Calculated properties

At the r2SCAN ΔSCF level, a Zn atom (neighbours O at 1.94, 2.01 and 2.13 Å; H at 1.66 Å; nearest metal In at 3.02 Å; 1.48 Å from the defect) at an O vacancy holding one H (charge -1; as H on metal; the missing O was bonded to 1 In, 1 Ga and 1 Zn; nearest metals Zn at 1.5 Å, Ga at 2.0 Å, In at 2.8 Å, In at 3.2 Å and Ga at 3.3 Å) in a-InGaZnO4 model prepared by cooling at 270 K/ps (remark: not checked against measurements; a learned potential made the glass; it may ionize in a larger cell; metals trap two of the electrons, and in HSE06 such forms are almost never as stable as charge +1; without the cell's charged background, about 0.2 eV higher per unit of positive charge) shows a core-level Zn 2p binding-energy shift (relative to its element's mean in the defect-free film) of 0.16 eV.